Calculated properties

formula & theory & remark & surface reaction energy ΔE, each adsorbate in its own cell [eV] \\
\hline
Ru(C$_2$H$_5$)_ads → Ru_ads + C$_2$H$_5$_ads on ruthenium (10-15) & rev-vdW-DF2 & this method puts whole depositions too far uphill & 0.09 \\